Simulation summary

Formula; Symmetry; System; Method; Theoretical Eg [eV]
Ge5SiN8; I-4, tetragonal; +0.5% (001) biaxial strain; PBEsol; 2.07